Computed values

With HSE06, we obtain for AlSbSe [Cm, monoclinic] (in the unit cell of InSbSe) a computed Eg of 1.62 eV.
Calculations on Pb2Cd2SeTe3 [I4/mmm, tetragonal] with LDA yield a computed Eg of 0.00 eV.